According to GGA-PBEsol, MgCd₃Zn₂O₆ (space group P3m1) has a formation enthalpy of -1.40 eV per atom.
At the PET-OMAD-S (machine-learned potential) level, Al7NP6 (space group I-4m2) shows a bulk elastic modulus of 92 GPa.
According to rVV10, BiSbSSe2 (space group Cm) has a bulk elastic modulus of 36 GPa.
According to GGA-PBEsol, NiRh₂Ga₃ (space group P4/mmm) (on the lattice of IrRh2Ga3) has a ρ × λ parallel to the c axis of 10.84 10⁻¹⁶ Ω m².